{"formula": "PbSb2O6", "sg": "P-31m, #162", "xc": "r2SCAN for the defects, against the other code's G0W0 band edges", "p-type Fermi-level pinning energy relative to the G₀W₀ valence band maximum [eV]": 0.72, "n-type pinning energy below the G0W0 conduction band minimum [eV]": -0.25}
{"formula": "K5Bi4", "sg": "C2/m, #12", "xc": "r2SCAN+rVV10", "K_0 [GPa]": 15}
{"formula": "ScCoSn", "sg": "Pnma, #62", "case": "(1 0 1)-oriented surface", "xc": "r2SCAN", "fluorine adsorption energy calculated with the r²SCAN functional [eV]": -2.306}
{"formula": "La3RhO6", "sg": "R-3, #148", "case": "(10-11)-oriented surface, different surface termination", "xc": "r2SCAN", "remark": "may be polar", "surface energy σ [J m-2]": 1.21}
{"formula": "Y5Nb2O12", "sg": "P-1, #2", "case": "(0 1 2)-oriented surface", "xc": "r2SCAN", "remark": "may be polar", "surface energy σ [J m-2]": 1.15}
{"formula": "Zr48IrSi15", "sg": "P1, #1", "xc": "r2SCAN", "shear modulus of elasticity [GPa]": 56, "Young's modulus (Y) [GPa]": 146}
{"formula": "Ti5VRh6", "sg": "P4/mmm", "xc": "r2SCAN", "shear modulus of elasticity [GPa]": 61, "Young's modulus (Y) [GPa]": 165}
{"formula": "Y2I3", "sg": "C2/m, #12", "xc": "HSE06", "calculated band-gap energy [eV]": 0.88}
{"formula": "Ta3B2", "sg": "P4/mbm, #127", "case": "dilute P solute", "xc": "r2SCAN", "dissolution energy of phosphorus [eV]": -2.09, "solution energy of P at the solubility limit [eV]": 0.70, "P-induced volume change per dopant atom [Å3]": 6.0}
{"formula": "LiTi4N4", "sg": "I4/m", "case": "(310) surface", "xc": "r2SCAN", "fluorine adsorption energy calculated with the r²SCAN functional [eV]": -3.005}
{"formula": "Ti8C5", "sg": "R-3m, #166", "case": "(01-12)-oriented surface", "xc": "r2SCAN", "hydrogen adsorption energy calculated with the r²SCAN functional [eV]": -1.269}
{"formula": "Sr2IrO5", "sg": "Pnma, #62", "case": "(0 0 1)-oriented surface", "xc": "RPBE", "remark": "relaxed again to a volume 8% larger than its try's", "E_ads(O) from RPBE [eV]": 2.50, "E_ads(Cl) from RPBE [eV]": -0.05, "difference in energy of adsorption (O minus Cl) at the GGA-RPBE level [eV]": 2.55}
{"formula": "Ga2GeSe", "sg": "I-42d", "case": "(110) surface", "xc": "r2SCAN", "remark": "on (110), nearest to Ga and Ge", "r2SCAN H2(g) dissociative chemisorption barrier [eV]": 0.554, "transition-state energy E_TS for dissociative adsorption of H2 (r²SCAN) [eV]": 0.55}
{"formula": "PrNiGe", "sg": "I41md", "xc": "r2SCAN", "current spin polarization P (majority minus minority) [%]": 0.00, "smallest principal plasma frequency [eV]": 2.90, "maximum plasma frequency over all directions [eV]": 3.18, "electron mean free path–resistivity product λρ_0 [10⁻¹⁶ Ω m²]": 18.4, "(ρλ)_min (best transport axis) [10⁻¹⁶ Ω m²]": 16.9, "worst-axis ρλ product [10⁻¹⁶ Ω m²]": 22.6}
{"formula": "Lu2MoO6", "sg": "C2/c, #15", "case": "(2 2 1)-oriented surface", "xc": "r2SCAN", "surface energy σ [J m-2]": 0.95}
{"formula": "Mo2Te3Se", "sg": "P3m1, #156", "xc": "r2SCAN+rVV10", "density ρ [g/cm³]": 7.44, "decomposition energy ΔE_d (compound minus competing phases) [meV/atom]": 21, "cohesive energy [eV/atom]": 4.10}
{"formula": "Cu2HgGeTe2S2", "sg": "C2, #5", "xc": "HSE06", "calculated band-gap energy [eV]": 0.64}
{"formula": "TcSi23O48", "sg": "P1, #1", "xc": "r2SCAN", "remark": "the magnetic order is undecided", "maximum on-site magnetic moment [μ_B]": 1.45, "magnetisation μ_0M [T]": 0.02, "energy of the lowest non-ferromagnetic order relative to the ferromagnetic state [meV per magnetic atom]": 0.0}
{"formula": "Ba8Sr7TcO2(O2)15", "sg": "P1, #1", "xc": "HSE06", "calculated band-gap energy [eV]": 3.22}
{"formula": "LaBi3Fe4O12", "sg": "Pm, #6", "case": "neutral V_{O} center", "xc": "r2SCAN+U", "change in total supercell magnetisation on introducing a vacancy [μ_B]": 0.00}
{"formula": "Mg3MnO4", "sg": "C2/m", "xc": "r2SCAN+U", "K_0 [GPa]": 164}
{"formula": "V", "sg": "Pm-3n, #223", "case": "spin polarization neglected", "xc": "r2SCAN", "density ρ [g/cm³]": 6.26, "cohesive energy [eV/atom]": 4.63, "density of states at the Fermi level [per eV per atom]": 0.853, "measured": "V (Im-3m): cohesive energy 515 kJ/mol (heat of atomization); V (bcc, Im-3m): density 6.1 g/cm³"}
{"formula": "Fe5SiB2", "sg": "I4/mcm, #140", "case": "Cl_{i} center", "xc": "r2SCAN", "single-atom chlorine binding energy in the host [eV]": -4.91, "effective volume of one added chlorine atom [Å3]": 17.5, "change in total magnetic moment of the cell on adding one Cl atom [μ_B]": -0.52}
{"formula": "Hf2CSe MAX phase", "xc": "r2SCAN", "K_0 [GPa]": 168}